{"compound": "KNd(SO₄)₂", "space_group": "P-1", "method": "r2SCAN", "K/μ": 1.62, "longitudinal sound velocity [km s⁻¹]": 4.30, "shear wave velocity [km s⁻¹]": 2.50, "Debye sound velocity vD [km s⁻¹]": 2.78, "T_Debye [K]": 350, "minimum lattice thermal conductivity κ_min [W m-1 K-1]": 0.93}